{"compound": "ordered WTe0.25Se1.75", "system": "isolated sheet", "method": "DFT-PBEsol", "remark": "doubtful", "electron affinity χ [eV]": 3.39}
{"compound": "Ni2SbPS6", "space_group": "No. 157", "system": "isolated sheet, 2 ML", "method": "DFT-r2SCAN", "total magnetic moment per atom [μ_B/atom]": 0.20}
{"compound": "HfSeTe", "space_group": "P-6m2", "system": "Sb substituting for Hf (next to 6 Se), under -0.5% of biaxial strain in the (0001) plane, 25% Sb", "method": "rev-vdW-DF2", "lattice parameter a [angstrom]": 3.724, "cell length c [angstrom]": 13.55, "average distance from the dopant site to its 6 nearest neighbors [angstrom]": 2.841, "relative change in volume per atom [%]": 0.023}
{"compound": "P (phosphorus)", "space_group": "No. 64", "method": "PBE+D4", "DOS near EF (about ±0.4 eV) [states/eV per atom]": 0.074}
{"compound": "ordered Sc0.5In0.5N", "system": "(110)-oriented slab, around 9 Å thick, {100} surface in the parent cubic setting", "method": "DFT-PBEsol", "remark": "doubtful: the gap is so narrow that the bands may be crossed or inverted", "calculated energy gap [eV]": 0.11}
{"compound": "NiFe", "system": "(110)-oriented slab, approx. thickness: 9 Å, orientation: {100} (parent cubic basis), substitution: Mn for outermost Fe", "method": "PW91", "total magnetic moment per atom [μ_B/atom]": 1.88}
{"compound": "AuAg3Cu8Sn4", "space_group": "No. 8", "system": "Cd-on-Ag substitution (next to 1 Ag, 7 Cu and 4 Sn), sublattice concentration 1/6", "method": "DFT-PBE", "lattice parameter a [angstrom]": 11.66, "b lattice parameter [angstrom]": 8.885, "cell length c [angstrom]": 5.871, "average distance from the dopant site to its 12 nearest neighbors [angstrom]": 2.928, "relative change in volume per atom [%]": 0.984}
{"compound": "chalcopyrite copper gallium telluride(110) slab", "space_group": "No. 122", "system": "4.3 Å thick film", "method": "DFT-r2SCAN", "E_vac − E_VBM [eV]": 5.16}
{"compound": "Ni2GeSi", "space_group": "P21", "system": "(100) surface, 4.7 Å film", "method": "r²SCAN+rVV10", "remark": "doubtful: it includes the strain energy of another functional's geometry", "surface energy [J m-2]": 1.04}
{"compound": "Nb4Co4Sn3Pb", "space_group": "No. 215", "system": "neutral Co vacancy, 24-atom cell, chemical potentials of the pure elements", "method": "MACE-MPA-0 (machine-learned potential)", "defect formation enthalpy ΔHf [eV]": 2.26}
{"compound": "ordered Mg0.5Zn0.5O(11-20) slab", "space_group": "No. 156", "system": "4.9 Å thick film", "method": "PBEsol+D3(BJ)", "electron affinity χ [eV]": 3.17}
{"compound": "Co2NiSi6", "space_group": "No. 139", "method": "PET-OMat-S (machine-learned potential)", "cell volume per atom [Å³/atom]": 12.9}
{"compound": "CaAl2Si2", "space_group": "P-3m1", "system": "(11-20) surface, 8.3 Å film", "method": "DFT-r2SCAN", "E_vac − E_VBM [eV]": 4.07}
{"compound": "Co2Pd3PtNi2", "space_group": "Amm2", "method": "rVV10", "remark": "doubtful: it includes the strain energy of another functional's geometry", "enthalpy of mixing ΔH_mix from the Cmmm end members CoPt2Ni and CoPd2Ni [meV atom⁻¹]": -4.532}
{"compound": "Sb4S3Se3", "space_group": "P21/m", "method": "PBE+D3(BJ)", "electron effective mass m* [m_0]": 0.39}
{"compound": "BiSb3Te6", "space_group": "No. 8", "system": "neutral interstitial O, 30-atom cell, chemical potentials of the pure elements", "method": "MACE-MPA-0 (machine-learned potential)", "remark": "doubtful: it includes the strain energy of another functional's geometry", "defect formation enthalpy ΔHf [eV]": -0.68}